Q: What does RPBE ΔSCF on r²SCAN+rVV10 geometries give for a surface Cu atom (bonded to 9 Cu, and to Br and Hf of the adsorbate; 0.1 Å above the adsorbate-free surface's top heavy atom; one of 2 alike) beside intact adsorbed HfBr4 on adsorbate-free Cu(111) (surface coverage 1.14 nm⁻²) (remark: its lab check passed, but had no case like this)?
A: The core-level Cu 2p3/2 binding energy (from the Fermi level, calibrated to one measured line) is 932.62 eV and the core-level Cu 2p3/2 binding-energy shift (relative to the substrate's own line) is -0.19 eV.